Calculated properties

| crystal | symmetry | system | method | calculated smallest direct gap [eV] |
|---|---|---|---|---|
| Zn3Hg5Se4Te4 | P3m1 | Cm-type order, 50% pairs of dissimilar atoms | HSE | 0.341 |
| Zn6S2Te3Se | P1 | - | r2SCANh | 2.217 |
| CsRbCu2SSe | Amm2 | - | HSEsol | 2.585 |
| MgCd2Cl6 | C2/m | with the lattice vectors of MgZn2Cl6 | revM11 | 11.01 |
| Ca2CdPBi | Cmc21 | - | GW (G₀W₀@r2SCAN) | 1.102 |
| Rb2SrCdBi2 | P-4m2 | - | HSEsol | 0.537 |
| CS2 | Cmce | - | rVV10 | 2.662 |
| Mg4SnS2Se3 | R-3m | - | LAK | 2.637 |